formula & symmetry & case & theory & remark & result \\
\hline
3C-SiC:S (F-43m, 1.56% of Si sites, [S] = 7.6×10²⁰ cm⁻³) & - & periodic array of neutral dopants, at the undoped r2SCAN lattice, site symmetry -43m, no spin-orbit coupling & LAK on r2SCAN geometries & not checked against measurements; another form is close in energy, and other methods may prefer it & shift of the valence band maximum on doping, referenced to the host atomic cores -0.032 eV; spectral weight P$_{Km}$(k) of the valence band edge state 96 %; S character at the top of the valence band 0.2 %; energy shift of the bottom of the conduction band on doping, with the cores of the host atoms lined up -0.139 eV; fraction of spectral weight preserved at the conduction band edge 96 %; atom-projected weight of S at the conduction band edge E$_C$ 6.3 % \\
AlN & - & $\mathrm{S_{N}}$-$\mathrm{Ge_{Al}}$ pair, charge +1, spin 1/2, about Cs symmetry, nucleus: N with 3 Al at 1.88 to 1.92 Å and 1 Ge at 1.90 Å, 1.9 Å from the atom with the most spin, mean of 2 alike & DD-PBE0 on HSE06 geometries & this charge is never the stable one & isotropic part of the nitrogen-14 hyperfine tensor 48.2 MHz; nitrogen-14 anisotropic hyperfine parameter (A∥ − a)/2 6.05 MHz; ¹⁴N NQCC 1.70 MHz; site spin magnetisation (Voronoi-cell integration) 0.124 electrons \\
zinc-blende SiGe & F-43m & vacancy of Ge next to interstitial H, an ordered alloy, net spin 0 μB at charge -1 and 1 μB at charge -2 & r2SCAN + one-dimensional multiphonon theory with HSE06 coupling & the same atoms are lower as another defect; the spin is unsure; from an extrapolated curve; other routes probably dominate; such values missed their lab check badly, and real capture can be far faster & hole-capture cross section of the -2 charge state at 300 K, direct multiphonon process 1.5e-22 cm² \\
β-Si$_3$N$_4$(0001) with 6.0 NH$_2$/nm² and 6.0 NH/nm² & - & band of the N-H stretch of weakly hydrogen-bonded NH bonded to Ru and Si (one mode per cell) at the reacting site after the step N-H* + Ru(EtCp)(dmpd) → N-Ru(EtCp)* + Hdmpd (dmpd = 2,4-dimethylpentadienyl), 1.5 nm² cell & PBEsol & not checked against measurements; the product may have lower forms & IR intensity per cell with the field normal to the surface 6.1 km/mol \\
Q³ α-cristobalite SiO$_2$(101) surface (4.9 SiOH nm⁻²) & - & gain peak (mostly the O-H stretch of weakly hydrogen-bonded OH bonded to Si) in the infrared difference spectrum (after less before, reacting groups only, field normal to the surface, 20 cm-1 line width) of the step O-Ru(C5H5)(CO)2* + H2O → O-Ru(OH)(CO)2* + CpH (earlier: RuCpEt(CO)2 binds at O-H and loses Et as C2H6), 1.6 nm² cell & r2SCAN+rVV10 & such values missed their lab check in r2SCAN+rVV10; the product may have lower forms & vibrational frequency in the harmonic approximation 3712 1/cm \\
gaseous MgCp2(NH3) & - & name: amminebis(cyclopentadienyl)magnesium & ωB97M-V without VV10//ωB97X-D3(BJ) & not checked against measurements & mean static electronic polarisability 20.2 Å³ \\
deposition of rhodium on Rh(211) by thermal ALD cycles of Rh(CF3COCHCOCF3)(CO)$_2$/O$_2$/H$_2$ & - & doses: 10 Pa for 2 s then 100 Pa for 10 s then 100 Pa for 10 s, with 5 s purges, hfac: hexafluoroacetylacetonate & a mean-field microkinetic model on optB88-vdW//rev-vdW-DF2 (worse than guessing on published processes) & this model missed its lab check; every site acts as a step edge in the model; the precursor already loosens a ligand as it lands; the model has no sink for the precursor's carbon, so any that stays limits growth; saturation is unsure, as dense layers rebuild the surface; self-limited growth & net Rh loading per cycle at T = 200 °C 4.3 atoms/nm²; net Rh loading per cycle at T = 300 °C 3.4 atoms/nm²; net Rh loading per cycle at T = 400 °C 4.5 atoms/nm² \\
hydroxylated monoclinic ZrO2(-111), with 4.5 bridging OH per nm² & - & surface Zr atom (bonded to 6 O, and to I of the adsorbate; 1.6 Å below the adsorbate-free surface's top heavy atom) beside intact adsorbed EtI, coverage 0.75 per nm² & r2SCAN+rVV10 & - & shortest Zr–O bond 2.01 angstrom; longest Zr–O bond length 2.32 angstrom; d(Zr–I_ads) 3.24 angstrom \\